compound & space group & case & method & result \\
\hline
VFe2Al & Fm-3m & +1% biaxial strain in the (001) plane & PBEsol & lowest optical phonon at the zone centre (negative if imaginary) 225.1 cm⁻¹ \\
ordered SnS$_{0.5}$Se$_{0.5}$Te & P2, No. 3 & - & PBEsol & lattice constant a 4.743 Å; lattice constant b 6.300 Å; lattice constant c 12.23 Å; density 5.490 g/cm³; mean distance to the nearest neighbour 2.622 Å; β of the conventional cell 92.25 ° \\
hexagonal PtAu$_5$ & P-62m, No. 189 & - & EAM (force field) & bulk modulus 167 GPa \\
trigonal IrRbS$_2$ & P-3m1, No. 164 & - & WC & calculated smallest direct gap 1.317 eV \\